[r2SCAN] an O vacancy with added F near the interface of amorphous HfO2 on amorphous InGa3Zn2O8, 1.0 Å into the amorphous HfO2 from interface 1 (remark: one site in one model; includes a wider rearrangement of the stack; a lower structure may be missing; not checked against measurements): F binding energy relative to interstitial F 4.0 Å into a-HfO2, positive if bound, E_F at the VBM of a-InGa3Zn2O8 = 0.12 eV, F binding energy relative to interstitial F 4.0 Å into a-HfO2, positive if bound, E_F at midgap of a-InGa3Zn2O8 = 1.19 eV, energy to release F to an interstitial site 4.0 Å into amorphous HfO2, Fermi level at the CBM of amorphous InGa3Zn2O8 = 1.19 eV